First-principles data

With DFT (r2SCAN), we obtain for In4Ni2SrY in No. 38 a density of states at the Fermi level of 0.51 per eV per atom.

With DFT (r2SCAN), we obtain for Co8FeZr3 in No. 160 a Zr 4d partial density of states at the Fermi level per eV per Zr atom of 0.54, a Fe 3d partial density of states at the Fermi level per eV per Fe atom of 0.47 and a Co 3d partial density of states at the Fermi level per eV per Co atom of 0.59.

Calculations on Ca2Cu2Zn15 in No. 166 with DFT (r2SCAN) yield a smallest zinc–zinc separation d_min of 2.53 Å, a smallest copper–copper separation d_min of 2.57 Å and a NN Ca–Cu separation of 3.08 Å.

Calculations on Cu5Na2O14Si4 in No. 2 with DFT (r2SCAN) yield an electron effective mass for density of states calculations of 10 m_e, an effective density of states at the conduction band edge at room temperature of 8e+20 per cm³, an energy separation to the next conduction band of the same spin of 0.01 eV, a hole effective mass of 25 m_e, a density-of-states mass md* for holes of 14 m_e and an effective density of states for holes at room temperature of 1.2e+21 per cm³.

With r2SCAN+U+rVV10, we obtain for Br6NiZr in No. 162 an energy offset ΔE to the next same-spin valence band of 0.05 eV.

Calculations on CuZn2 in C2/m with DFT (r2SCAN) yield a bulk resistivity times mean free path along the axis where the product is largest of 9.57 ×10⁻¹⁶ Ω m².

Calculations on BaLaPd2 in No. 11 with DFT (r2SCAN) yield an unscreened plasma energy of the conduction electrons of 3.67 eV, a lowest of the three principal unscreened plasma energies of 3.14 eV, a lowest plasmon excitation energy of 9.54 eV, a solar energy absorption of an opaque layer of 50 %, a daylight transmittance of a 10 nm film of 34 % and a hyperbolic bandwidth of 0.00 eV.

With r2SCAN shifted to the HSE06 gap, we obtain for Ba3Si6O9N4 in P3 a direct absorption onset at α = 1 μm⁻¹ of 6.61 eV, a calculated optical absorption onset relative to Eg of 0.56 eV, a direct absorption onset at α = 10 μm⁻¹ of 7.35 eV, a 589 nm absorption coefficient due to k-conserving transitions of 0.00 per μm and a maximum theoretical PV efficiency for a 0.5-micrometer-thick absorber (direct absorption only) of 0.0 %.

Calculations on GaO8Se2Tl in No. 12 with DFT (r2SCAN) yield an electron effective mass of 0.57 m_e.

Calculations on Ga3TaZn3 in No. 166 with DFT (r2SCAN) yield a bulk elastic modulus of 110 GPa.

With DFT (r2SCAN), we obtain for SrPd2InSi in P4/nmm a NN Pd–Si separation of 2.41 Å, a NN Pd–In separation of 2.82 Å and a NN Sr–Pd separation of 3.29 Å.

Calculations on Pd3Zn2 in No. 123 with DFT (r2SCAN) yield a NN Pd–Zn separation of 2.57 Å and a smallest palladium–palladium separation d_min of 2.79 Å.

Calculations on C3Cr4Ge3Y2 in No. 15 with DFT (r2SCAN) yield a density of states at the Fermi level of 0.19 per eV per atom.

With DFT (r2SCAN), we obtain for Ag2AlCsF6 in No. 148 a calculated direct band gap of 3.14 eV.

Calculations on Sb2Se2Te in No. 160 with r2SCAN+rVV10 yield an E(VB) − E(VB−1) of 0.63 eV.

Calculations on Cu2Nd2O5 in No. 55 with DFT (r2SCAN) yield a modulus of elasticity in shear of 62.0 GPa, a tensile modulus of 163 GPa, a Poisson's ratio of 0.31, a ρ of 7.65 g/cm3, a bulk modulus B of 142 GPa and a universal elastic anisotropy (AU) of 1.3.

Calculations on Br6HgZn2 in No. 15 with r2SCAN+rVV10 yield a hull distance of 24 meV per atom, a cohesive energy per atom of 2.28 eV/atom, a ρ of 5.05 g/cm3 and an energy of formation including the spin-orbit interaction of -0.828 eV/atom.

Calculations on BaAlSn in P63/mmc with DFT (r2SCAN) yield an average Bader volume per Ba atom of 30.4 Å³, an average Bader volume per Al atom of 21.2 Å³ and an average Bader volume per Sn atom of 46.2 Å³.

With DFT (r2SCAN), we obtain for Co2Ga2Mn2NiRh in No. 115 a log-log slope of magnetic moment versus volume of 0.59 and a bulk modulus B of 178 GPa.

With DFT (r2SCAN), we obtain for In3Sc4Si in No. 25 a NN In–Si separation of 2.71 Å, a NN Sc–Si separation of 2.80 Å, a smallest indium–indium separation d_min of 2.83 Å and a NN Sc–In separation of 2.91 Å.

Calculations on Ga4Nb2Zr in No. 139 with DFT (r2SCAN) yield a modulus of elasticity in shear of 86.2 GPa, a tensile modulus of 216 GPa, a Poisson's ratio of 0.25, a ρ of 7.73 g/cm3, a bulk modulus B of 144 GPa and a universal elastic anisotropy (AU) of 0.37.

With r2SCAN+rVV10, we obtain for BiInY2 in No. 63 an average Bader volume per Y atom of 18.2 Å³, an average Bader volume per In atom of 36.9 Å³ and an average Bader volume per Bi atom of 45.5 Å³.

With DFT (r2SCAN), we obtain for Sc5Mg2Pd2In in P4/mbm an interband part of Im ε(ω) at a photon energy of 3 eV of 8.6 and an interband part of Im ε(ω) at a photon energy of 5 eV of 11.

With r2SCAN+rVV10, we obtain for BiS4ScTl2 in No. 10 a mean atoms-in-molecules (AIM) charge on Tl of 0.61 e, a mean atoms-in-molecules (AIM) charge on Bi of 1.37 e, a mean atoms-in-molecules (AIM) charge on Sc of 1.88 e and a mean atoms-in-molecules (AIM) charge on S of -1.12 e.